DFT results

HSE06-D3//r2SCAN+rVV10 predicts that AlCl₃ on the bare MgO(100) surface (adsorbed as the whole molecule, 0.71 per square nanometre) (remark: not checked against measurements; counts from the monomer, though the vapour can be largely dimers) has an adsorbate binding energy Eb (more negative = stronger binding) of -3.26 eV.
RPA+rSE@PBEsol//r2SCAN+rVV10 gives AlMe2Cl/Si(100)-(2×1):Br with one Br on each dimer atom (adsorbed as the whole molecule, 0.85 per square nanometre) (remark: not checked against measurements; counts from the monomer, though the vapour can be largely dimers; at best metastable, as a reacted form is lower in r2SCAN+rVV10) an adsorbate binding energy Eb (more negative = stronger binding) of -0.44 eV.
HSE06-D3//r2SCAN+rVV10 predicts that Hf(NEtMe)4 adsorbed on amorphous SiO2 with 2.1 OSiMe3 and 2.1 OH per nm² (adsorbed as the whole molecule, 0.69 per square nanometre) (remark: not checked against measurements; one small patch, and a learned potential made the glass; the surface is metastable, as it has a lower form) has an adsorbate binding energy Eb (more negative = stronger binding) of -1.01 eV.
rev-vdW-DF2 gives AlH3(NEtMe2) adsorbed on bare Cu(111) (coverage 1.14 per nm², intact) (remark: the same calculation in r2SCAN+rVV10 missed its lab check; at best metastable, as a reacted form is lower in r2SCAN+rVV10) an adsorbate binding energy Eb (more negative = stronger binding) of -1.60 eV.
r2SCAN+rVV10//rev-vdW-DF2 gives SiF₄/Mo(111) (remark: the same calculation in rev-vdW-DF2 missed its lab check) an adsorption energy ΔE_ads (exothermic negative) of -0.49 eV and a ΔEf (vs. HF(g), SiH₄(g), H₂(g)) of -6.03 eV.
rev-vdW-DF2//r2SCAN+rVV10 predicts that hexafluoroacetylacetone (enol) adsorbed on bare AlN(10-10) (adsorbed as the whole molecule, 1.08 per square nanometre) (remark: not checked against measurements; at best metastable, as a reacted form is lower in r2SCAN+rVV10) has an adsorbate binding energy Eb (more negative = stronger binding) of -3.08 eV.
RPBE-D3//r2SCAN+rVV10 predicts that 2,2,6,6-tetramethyl-3,5-heptanedione (enol) adsorbed on 4H-SiC(0001), with one OH on each top Si atom (adsorbed as the whole molecule, 0.56 per square nanometre) (remark: not checked against measurements; an idealized termination) has an adsorbate binding energy Eb (more negative = stronger binding) of -0.66 eV.
ωB97M-V//r2SCAN+rVV10 gives H₂O₂/α-Al₂O₃(0001) (clean surface) (adsorbed as the whole molecule, 0.73 per square nanometre) an adsorbate binding energy Eb (more negative = stronger binding) of -1.52 eV.
r2SCAN+rVV10//rev-vdW-DF2 gives Ru(PF₃)₅ adsorbed on I-precovered Ru(0001) with 2.5 I atoms per nm² (supercell area of 1.59 nm²) (remark: the same calculation in rev-vdW-DF2 missed its lab check on clean surfaces; the layer has a lower arrangement that the search missed; the search may have missed a lower arrangement of the layer) an adsorption energy ΔE_ads (exothermic negative) of -0.97 eV and an E_ads − E_ads(clean surface), positive if weaker of -0.18 eV.
rev-vdW-DF2//r2SCAN+rVV10 predicts that the WF₆/monoclinic HfO₂(001) adsorption system, bare surface (adsorbed as the whole molecule, 0.95 per square nanometre) (remark: not checked against measurements; the surface is metastable, as it has a lower form; at best metastable, as a reacted form is lower in r2SCAN+rVV10; a bond of the surface opens) has an adsorbate binding energy Eb (more negative = stronger binding) of -2.87 eV.
rev-vdW-DF2 gives Ti(OiPr)4 adsorbed on TiN(111), with a full layer of NH in the places of the next N (coverage 0.68 per nm², intact) (remark: not checked against measurements; an idealized termination) an adsorbate binding energy Eb (more negative = stronger binding) of -0.97 eV.
optB88-vdW//rev-vdW-DF2 gives HF(ads) on RhAl(110) with Al/Rh termination (remark: the same calculation in rev-vdW-DF2 missed its lab check) an adsorption energy ΔE_ads (exothermic negative) of -0.26 eV.
ωB97M-V//r2SCAN+rVV10 gives aniline adsorbed on Ge(100)-(2×1), with one OH and one H on each dimer, and every OH on the same side of the row (adsorbed as the whole molecule, 0.78 per square nanometre) (remark: not checked against measurements) an adsorbate binding energy Eb (more negative = stronger binding) of -0.79 eV.
r2SCAN+rVV10//rev-vdW-DF2 gives CH₃NCH₂ on the silicon-terminated (021) surface of C49-phase TiSi₂ (lattice parameters a < c < b) (remark: the same calculation in rev-vdW-DF2 missed its lab check) an adsorption energy ΔE_ads (exothermic negative) of -1.88 eV and a ΔEf (vs. CH₄(g), NH₃(g), H₂(g)) of 1.61 eV.
rev-vdW-DF2 gives adsorbed Mo(C₆H₆)₂ on bare W(110) (adsorbed as the whole molecule, 0.88 per square nanometre) (remark: the same calculation in r2SCAN+rVV10 missed its lab check; partly dissociated, with a bond stretched by over 18%) an adsorbate binding energy Eb (more negative = stronger binding) of -3.35 eV.
RPBE//rev-vdW-DF2 predicts that C₂H₂/Ni(111) (remark: the same calculation in rev-vdW-DF2 missed its lab check) has an adsorption energy ΔE_ads (exothermic negative) of -1.99 eV and a reaction energy of formation from gaseous CH₄ and gaseous H₂ of 2.55 eV.
r2SCAN+rVV10 gives SF₄(ads) on Si₀.₅Ge₀.₅(100)-(2×1)-H, with two H per dimer, one on each atom (adsorbed as the whole molecule, 0.82 per square nanometre) (remark: not checked against measurements; one random arrangement of the alloy; at best metastable, as a reacted form is lower in r2SCAN+rVV10) an adsorbate binding energy Eb (more negative = stronger binding) of -0.31 eV.
RPA@PBEsol//r2SCAN+rVV10 gives Cl adatom on a bare Ir(111) slab (surface coverage 0.98 /nm²) (remark: not checked against measurements) an adsorbate binding energy Eb (more negative = stronger binding) of -2.67 eV.
r2SCAN+rVV10//rev-vdW-DF2 gives PH3 adsorbed on Al/Co-terminated CoAl(110) (remark: the same calculation in rev-vdW-DF2 missed its lab check; the slab's lower magnetic state isn't used) an adsorption energy ΔE_ads (exothermic negative) of -1.93 eV.
rev-vdW-DF2//r2SCAN+rVV10 gives SiMe3Cl adsorbed on fluorinated rutile TiO2(110), with 5.2 terminal F and 5.2 bridging F per nm² (coverage 0.87 per nm², intact) (remark: not checked against measurements; depends on the slab's thickness; the surface is metastable, as it has a lower form) an adsorbate binding energy Eb (more negative = stronger binding) of -0.30 eV.
rev-vdW-DF2//r2SCAN+rVV10 gives imidazole adsorbed on amorphous Si2N2O with 1.7 NH2, 3.4 OH and 3.4 NH per nm² (adsorbed as the whole molecule, 0.85 per square nanometre) (remark: not checked against measurements; one small patch, and a learned potential made the glass; the surface is metastable, as it has a lower form) an adsorbate binding energy Eb (more negative = stronger binding) of -0.79 eV.
rev-vdW-DF2//r2SCAN+rVV10 gives BF₃ on an a-InGaZnO₄ surface with an OH density of 6.9 nm⁻² (adsorbed as the whole molecule, 0.86 per square nanometre) (remark: not checked against measurements; partly dissociated, with a bond stretched by over 18%; one small patch, and a learned potential made the glass; the surface is metastable, as it has a lower form; a bond of the surface opens) an adsorbate binding energy Eb (more negative = stronger binding) of -1.60 eV.
optB88-vdW//rev-vdW-DF2 predicts that CH₄ adsorbed on the CH₃-precovered Al-terminated RuAl(100) surface (7.4 CH₃/nm²) (supercell area of 1.07 nm²) (remark: the same calculation in rev-vdW-DF2 missed its lab check on clean surfaces) has an adsorption energy ΔE_ads (exothermic negative) of -0.16 eV and an E_ads − E_ads(clean surface), positive if weaker of -0.02 eV.